DFT results

| Formula | Case | Method | Remark | Result |
|---|---|---|---|---|
| a-InGaZnO (In:Ga:Zn = 3:1:2) | O atom (bonded to 1 In and 2 Zn; to 1 In and 3 Zn without the defect; 1.54 Å from the defect) at an O vacancy holding two H (charge +2; as one H on metal and a hydroxyl; the missing O was bonded to 1 In, 1 Ga and 2 Zn; nearest metals Zn at 1.7 Å, Ga at 2.0 Å, Zn at 2.1 Å, In at 3.0 Å and Ga at 3.4 Å) | LAK on r2SCAN geometries | such values missed their lab check; a learned potential made the glass; includes a lasting rearrangement of the glass | quadrupole coupling C_Q of ¹⁷O 3.11 MHz |
| amorphous phase of InGaZnO4 (270 K/ps quench) | O atom (bonded to 2 In and 1 Zn; to 2 In and 2 Zn without the defect; 3.56 Å from the defect) at interstitial H (charge -1; as H on metal; nearest metals In at 1.8 Å, Zn at 2.1 Å, In at 2.8 Å, Ga at 3.1 Å and Zn at 3.3 Å) | HSE06 on r2SCAN geometries | such values missed their lab check; a learned potential made the glass; usually not the lowest form at this charge; includes a lasting rearrangement of the glass | quadrupole coupling C_Q of ¹⁷O 3.63 MHz |
| amorphous In-Ga-Zn oxide (In:Ga:Zn = 1:1:2) | O atom (bonded to 2 In, 1 Ga and 1 Zn at 1.84 to 2.22 Å), defect-free, quenched sample 1 | LAK on r2SCAN geometries | such values missed their lab check; a learned potential made the glass | quadrupole coupling C_Q of ¹⁷O -3.52 MHz |
| amorphous In-Ga-Zn oxide (In:Ga:Zn = 3:1:1) | O atom (bonded to 3 In and 1 Zn; 3.25 Å from the defect) at an O vacancy (charge +2; the missing O was bonded to 2 In and 2 Zn; nearest metals In at 2.2 Å, In at 2.3 Å, Zn at 2.4 Å, Zn at 2.8 Å and Zn at 3.0 Å) | r²SCAN | such values missed their lab check; a learned potential made the glass | quadrupole coupling C_Q of ¹⁷O 3.49 MHz; field-gradient asymmetry η 0.75 |
| amorphous In-Zn oxide (In:Zn = 5:1) | O atom (bonded to 4 In at 2.11 to 2.34 Å), defect-free, quenched sample 1 | HSE06 on r2SCAN geometries | such values missed their lab check; a learned potential made the glass | quadrupole coupling C_Q of ¹⁷O 2.93 MHz |
| amorphous InGaO_x (In/Ga = 1/1) | O atom (bonded to 1 In and 2 Ga; 3.46 Å from the defect) at an O vacancy holding one H (charge -1; as H on metal; the missing O was bonded to 3 In and 1 Ga; nearest metals Ga at 1.7 Å, In at 1.8 Å, In at 2.5 Å, Ga at 3.6 Å and Ga at 3.7 Å) | HSE06 on r2SCAN geometries | such values missed their lab check; a learned potential made the glass; metals trap two of the electrons, and in HSE06 such forms are almost never as stable as charge +1 | quadrupole coupling C_Q of ¹⁷O 4.91 MHz |
| amorphous InZnO_x (In/Zn = 1/1) | O atom (bonded to 2 In and 2 Zn at 1.92 to 2.49 Å), defect-free, quenched sample 3 | r²SCAN | such values missed their lab check; a learned potential made the glass | quadrupole coupling C_Q of ¹⁷O 1.52 MHz; field-gradient asymmetry η 0.50 |
| amorphous InZnO_x (In/Zn = 1/3) | O atom (bonded to 1 In and 3 Zn at 1.97 to 2.22 Å), defect-free, quenched sample 1 | r²SCAN | such values missed their lab check; a learned potential made the glass | quadrupole coupling C_Q of ¹⁷O 2.59 MHz; field-gradient asymmetry η 0.67 |
| a-InGaZnO (In:Ga:Zn = 10:1:1) | O atom (bonded to 2 In and 1 Ga at 1.85 to 2.15 Å), defect-free, quenched sample 4 | HSE06 on r2SCAN geometries | such values missed their lab check; a learned potential made the glass | quadrupole coupling C_Q of ¹⁷O 4.92 MHz |
| a-InGaZnO (In:Ga:Zn = 2:2:1) | O atom (bonded to 2 In and 1 Ga; to 1 In and 2 Ga without the defect; 3.38 Å from the defect) at interstitial H (charge -1; as H on metal; nearest metals Zn at 1.6 Å, In at 2.1 Å, Ga at 2.7 Å, In at 2.8 Å and In at 3.3 Å) | HSE06 on r2SCAN geometries | such values missed their lab check; a learned potential made the glass; usually not the lowest form at this charge; includes a lasting rearrangement of the glass | quadrupole coupling C_Q of ¹⁷O -4.45 MHz |
| amorphous Ga-Zn oxide (Ga:Zn = 1:1) | O atom (of a hydroxyl; neighbours Ga at 1.85 Å (which has 4 O), Zn at 2.03 Å (4 O), Zn at 2.47 Å (3 O); H at 0.977 Å; 0.98 Å from the defect) at interstitial H (charge -1; as a hydroxyl; nearest metals Ga at 2.5 Å, Ga at 2.5 Å, Zn at 2.5 Å, Zn at 2.6 Å and Zn at 2.8 Å) | HSE06 on r2SCAN geometries | such values missed their lab check; a learned potential made the glass; metals trap two of the electrons, and in HSE06 such forms are almost never as stable as charge +1 | quadrupole coupling C_Q of ¹⁷O -6.77 MHz; field-gradient asymmetry η 0.84 |
| a-InGaZnO (In:Ga:Zn = 1:3:6) | O atom (neighbours Ga at 1.82 Å (which has 4 O), Ga at 1.84 Å (4 O), Zn at 2.12 Å (4 O); 2.24 Å from the defect) at an O vacancy (charge +2; the missing O was bonded to 1 Ga and 3 Zn; nearest metals Zn at 1.9 Å, Zn at 2.4 Å, Ga at 2.8 Å, Zn at 3.0 Å and Zn at 3.1 Å) | r²SCAN | such values missed their lab check; a learned potential made the glass | quadrupole coupling C_Q of ¹⁷O 5.44 MHz; field-gradient asymmetry η 0.16 |
| a-InGaZnO (In:Ga:Zn = 2:3:1) | O atom (bonded to 2 Ga and 2 Zn; to 1 In, 2 Ga and 1 Zn without the defect; 1.84 Å from the defect) at an O vacancy holding one H (charge -1; as H on metal; the missing O was bonded to 1 In, 2 Ga and 1 Zn; nearest metals Zn at 1.5 Å, Ga at 1.8 Å, Ga at 2.1 Å, Zn at 2.6 Å and In at 3.6 Å) | r²SCAN | such values missed their lab check; a learned potential made the glass; metals trap two of the electrons, and in HSE06 such forms are almost never as stable as charge +1 | quadrupole coupling C_Q of ¹⁷O 2.74 MHz; field-gradient asymmetry η 0.65 |
| a-InGaZnO (In:Ga:Zn = 2:1:1) | O atom (bonded to 1 In, 1 Ga and 2 Zn; 2.67 Å from the defect) at an O vacancy holding one H (charge +1; as H on metal; the missing O was bonded to 2 In and 1 Ga; nearest metals In at 2.1 Å, In at 2.4 Å, Zn at 2.6 Å, Ga at 2.7 Å and Zn at 3.1 Å) | r²SCAN | such values missed their lab check; a learned potential made the glass; the sign means little, as η is near 1 | quadrupole coupling C_Q of ¹⁷O -0.82 MHz; field-gradient asymmetry η 0.93 |
| a-InGaZnO (In:Ga:Zn = 2:1:2) | O atom (bonded to 2 In and 1 Ga at 1.83 to 2.21 Å), defect-free, quenched sample 3 | r²SCAN | such values missed their lab check; a learned potential made the glass | quadrupole coupling C_Q of ¹⁷O 4.47 MHz; field-gradient asymmetry η 0.81 |
| amorphous GaZnO_x (Ga/Zn = 1/5) | O atom (bonded to 4 Zn; 2.73 Å from the defect) at interstitial H (charge +1; as a hydroxyl; nearest metals Zn at 2.4 Å, Zn at 2.6 Å, Zn at 2.6 Å, Zn at 2.6 Å and Zn at 2.7 Å) | r²SCAN | such values missed their lab check; a learned potential made the glass; the sign means little, as η is near 1 | quadrupole coupling C_Q of ¹⁷O -1.45 MHz; field-gradient asymmetry η 0.93 |
| a-InGaZnO (In:Ga:Zn = 5:1:3) | O atom (bonded to 2 Ga and 1 Zn; 2.83 Å from the defect) at an O vacancy holding two H (charge 0; as two H on metals; the missing O was bonded to 3 In and 1 Ga; nearest metals Ga at 1.9 Å, In at 2.3 Å, In at 2.3 Å, In at 2.4 Å and In at 3.5 Å) | HSE06 on r2SCAN geometries | such values missed their lab check; a learned potential made the glass | quadrupole coupling C_Q of ¹⁷O 5.08 MHz |
| amorphous InZnO_x (In/Zn = 2/1) | O atom (bonded to 3 In and 1 Zn at 2.05 to 2.24 Å), defect-free, quenched sample 1 | HSE06 on r2SCAN geometries | such values missed their lab check; a learned potential made the glass | quadrupole coupling C_Q of ¹⁷O 3.32 MHz |
| amorphous In-Ga-Zn oxide (In:Ga:Zn = 1:2:1) | O atom (bonded to 2 Ga and 1 Zn; to 3 Ga without the defect; 2.78 Å from the defect) at an O vacancy (charge +2; the missing O was bonded to 2 Ga and 1 Zn; nearest metals Zn at 2.1 Å, Ga at 2.7 Å, Ga at 2.9 Å, Ga at 3.3 Å and Ga at 3.3 Å) | r²SCAN | such values missed their lab check; a learned potential made the glass; includes a lasting rearrangement of the glass | quadrupole coupling C_Q of ¹⁷O 4.03 MHz; field-gradient asymmetry η 0.63 |
| amorphous In2O3 | O atom (bonded to 4 In; 3.99 Å from the defect) at an O vacancy holding one H (charge +1; as H on metal; the missing O was bonded to 3 In; nearest metals In at 2.2 Å, In at 2.2 Å, In at 2.3 Å, In at 3.8 Å and In at 3.8 Å) | LAK on r2SCAN geometries | such values missed their lab check; a learned potential made the glass | quadrupole coupling C_Q of ¹⁷O 2.20 MHz |